CdI2-type FeI2, two-dimensional crystal, 1-layer slab | rev-vdW-DF2 | average DOS within approximately ±0.2 eV of the Fermi level: 1.105 states/eV per atom | DOS spin polarization near EF: -96.69 % | largest atomic spin magnetic moment: 3.362 Bohr magnetons